TaP in P6_3/mmc, No. 194 by DFT-PBEsol -> mean density of states in a window of roughly ±0.2 eV centred on EF 0.341 states/eV per atom, average Fermi velocity 3.844 10⁵ m/s
NbMoN2 in P-3m1, No. 164, +2% [0001] uniaxial strain by DFT-PBEsol -> mean density of states in a window of roughly ±0.2 eV centred on EF 0.412 states/eV per atom